4H-SiC in P63mc, P on Si's site next to a vacancy of Si, 4H polytype, charge -1, spin 1, on the hexagonal site of Si and the quasi-cubic site of Si, about Cs symmetry, nucleus: Si with 4 C at 1.83 to 1.92 Å, 1.83 Å from the atom with the most spin, mean of 2 alike by DD-PBE0 on HSE06 geometries -> ∫(ρ↑ − ρ↓) dV over the atom's Voronoi cell 0.018 electrons
zinc-blende gallium(III) phosphide, point defect V_Ga, charge 0, spin 3/2, about Td symmetry, nucleus: P with 3 Ga at 2.36 Å, with the most spin, mean of 4 alike by r2SCAN on HSE06 geometries -> ∫(ρ↑ − ρ↓) dV over the atom's Voronoi cell 0.503 electrons
zinc-blende SiGe in F-43m, vacancy of Ge next to a vacancy of Si, an ordered alloy, charge -3, spin 1/2, about C1 symmetry, nucleus: Si with 4 Ge at 2.41 to 2.45 Å, 5.57 Å from the atom with the most spin by HSE06 (remark: sensitive to the k-mesh) -> ∫(ρ↑ − ρ↓) dV over the atom's Voronoi cell 0.035 electrons, local s-channel spin population (PAW-sphere projection) 0.004 electrons, p-orbital spin population in the atom's PAW sphere 0.013 electrons
diamond cubic silicon in #227, point defect Zn_i, charge +1, spin 1/2, about Td symmetry, nucleus: Si with 4 Si at 2.35 to 2.36 Å, 4.54 Å from the atom with the most spin, mean of 12 alike by PBEsol on HSE06 geometries (remark: probably depends on the cell's size) -> ∫(ρ↑ − ρ↓) dV over the atom's Voronoi cell 0.010 electrons